First-principles data

Q: What does PBEsol give for tin on the gallium site in Ga$_2$S$_2$Te [I4$_1$md] (substituted fraction x = 1/12)?
A: The ΔE$_{sub}$ is 1.48 eV.